First-principles data

At the HSE06 level, BaSrLuBiO₆ [Pc] shows a calculated minimum direct band gap of 3.84 eV, a ρ_calc of 7.83 g/cm³ and an energy relative to the most stable decomposition products of 11 meV per atom.
At the r2SCAN level, Y₆TaO₁₂ [R3̄] shows a formation energy from the elements of -3.65 eV/atom.
According to r2SCAN+rVV10, ordered MgSe₀.₂S₀.₈ [I4/mmm] has a shear elastic modulus of 56 GPa and a Young modulus of 136 GPa.
According to HSE06, Cs2SiS3 [C2/m] has a calculated minimum direct band gap of 4.11 eV and a calculated band-gap energy (incl. SOC) of 4.07 eV.
According to r2SCAN, the (120) surface of CoGa [P21] has an E_surf of 1.58 J/m².
At the Meep, on r2SCAN level, GdThAs2 [R-3m] shows a wire-grid extinction ratio (ER) at λ = 365 nm of 27.2 dB and an optical transmission through the wire-grid polarizer (WGP) at 365 nm of 66 %.
At the r2SCAN level, the (210) surface of Au₄(SO₄)Te [P2₁3] shows an E_surf of 0.14 J/m².
At the r2SCANh level, In4AsP3 [Amm2] shows a calculated minimum direct band gap of 1.22 eV, a calculated band-gap energy (incl. SOC) of 1.16 eV, a ρ_calc of 4.97 g/cm³ and an energy relative to the most stable decomposition products of 5 meV per atom.
At the r2SCAN level, Cu₆Zn₃Sn₃Se₄S₈ [Cm] shows a bulk modulus B_0 of 73 GPa.
At the G0W0@r2SCAN level, Ag₄Au₃Ga [I4/mmm] (start: r²SCAN) shows a G0W0 electron lifetime at 2 eV of 15.0 fs, a λ_IMFP of electrons at an energy of 2 eV (G0W0) of 19.6 nm, a hot-hole lifetime at 2 eV (G0W0) of 18.1 fs, a hot-hole inelastic mean free path λ_h at 2 eV from one-shot GW of 12.1 nm and a λ_IMFP of electrons at an energy of 5 eV (G0W0) of 3.99 nm.
At the r2SCAN level, Li2AgAl [F-43m] shows a bulk modulus B_0 of 54 GPa.
According to r2SCAN, BaTi5O11 [P21/c] has a bulk modulus B_0 of 140 GPa.
According to HSE06, LuMgCrS₄ [Imma] has a highest Γ-point phonon frequency without LO–TO splitting (HSE06) of 378 1/cm, an IR intensity of the strongest mode (HSE06) of 547 km/mol per formula unit, a total IR intensity per unit volume (HSE06) of 18.61 km/mol per Å³, a HSE06 IR intensity ratio I_max/ΣI of 20 % and a position of the strongest IR peak (HSE06) of 222 1/cm.
At the r2SCAN+U level, Ni₂MnTi₃(PO₄)₆ [R3] shows a calculated energy gap of 1.17 eV.
At the r2SCAN level, the (110) surface of orthorhombic ZnGeN₂ [Pna2₁] shows an ionization energy of 5.08 eV.
At the rev-vdW-DF2 level, Ba₃Cu₃Si₂ [Cmcm] shows a formation energy from the elements of -0.24 eV/atom.